Calculated properties

Compound & Symmetry & System & Functional & Result \\
\hline
Ir1 Rh2 Ta3 & P4/mmm & - & DFT (r2SCAN) & density of states within about 0.2 eV of the Fermi energy 0.741 states/eV per atom \\
Hf2 Ir1 Mn1 & P4/mmm & (110) surface plane, slab thickness = 11.2 Å & DFT-PBEsol & density of states within about 0.2 eV of the Fermi energy 0.635 states/eV per atom; spin polarization ratio near the Fermi energy -41.33 %; max. atomic spin moment ms 2.529 Bohr magnetons \\